formula; case; theory; Hirshfeld partial charge on titanium [e]; lowest Hirshfeld (stockholder) charge at any one chlorine centre [e]; maximum Hirshfeld atomic charge q_max(Cl) [e]; Hirshfeld fragment charge, hmds [e]; unpaired spin population on titanium from Hirshfeld analysis; minimum Hirshfeld spin population on any Cl atom
gaseous TiCl3(hmds)⁺; doublet, cation of: (bis(trimethylsilyl)amido)trichlorotitanium; ωB97X-D3(BJ); 0.50; -0.04; -0.03; 0.60; 0.02; 0.00